hydroxylated (-111) face of monoclinic-phase HfO2 bearing 2.3 terminal and 2.3 bridging OH groups per square nanometer, surface Hf atom (bonded to 6 O, and to F of the adsorbate; 1.6 Å below the adsorbate-free surface's top heavy atom; one of 2 alike) beside intact adsorbed BF3, coverage 0.76 per nm² by r2SCAN on r2SCAN+rVV10 geometries -> net Bader charge of the hafnium atom in the ground state 2.68 e, Bader charge of Hf with the core hole (hole charge included) 2.83 e